Computed values

HSE06+D3(BJ) run on Mo2 Nb1 S8 Zr1 (No. 187) finished: formation energy per atom = -1.17 eV/atom
rSCAN run on As4 Co1 Rh3 S4 (No. 146) (remark: doubtful: it includes the strain energy of another functional's geometry) finished: formation energy per atom = -0.66 eV/atom
LDA run on Ba2 Bi1 O9 Sc1 Zr2 (No. 65) (remark: doubtful: it includes the strain energy of another functional's geometry) finished: formation energy per atom = -3.23 eV/atom
LDA run on Ag1 Cl1 H2 O1 (No. 51) finished: formation energy per atom = -0.97 eV/atom
r2SCAN run on Ca2 Se3 (No. 2) finished: formation energy per atom = -1.70 eV/atom
rev-vdW-DF2 run on Mo2 Se3 Te1 (No. 156) finished: formation energy per atom = -0.56 eV/atom
PBEsol run on Ir1 Si3 Y1 (No. 107) finished: formation energy per atom = -0.85 eV/atom
LAK run on BaCaAsBr (R-3m) finished: formation energy per atom = -1.81 eV/atom
rev-vdW-DF2 run on wurtzite HgS finished: formation energy per atom = -0.17 eV/atom; vs lab value: HgS (P3121): formation enthalpy -58.2 kJ/mol (298 K, red form)
PBEsol run on NaCuMnTeSe (P3m1) finished: formation energy per atom = -0.38 eV/atom
mBEEF run on Bi1 Mg1 Pb2 Sb1 (No. 36) (remark: doubtful: it includes the strain energy of another functional's geometry) finished: formation energy per atom = -0.09 eV/atom
PBEsol run on Ag1 Co2 Ti2 (No. 127) finished: formation energy per atom = -0.27 eV/atom
TM run on Ga2 Pt2 Zn1 (No. 164) finished: formation energy per atom = -0.55 eV/atom
HSE06 run on Co3 Pt1 S4 Se4 (No. 12) (remark: doubtful: it includes the strain energy of another functional's geometry) finished: formation energy per atom = -0.31 eV/atom
SevenNet-l3i5 (machine-learned potential) run on In8 P3 Sb5 (No. 21) finished: formation energy per atom = 0.06 eV/atom
LDA run on As1 In1 Na1 (No. 12) (remark: doubtful: it includes the strain energy of another functional's geometry) finished: formation energy per atom = -0.33 eV/atom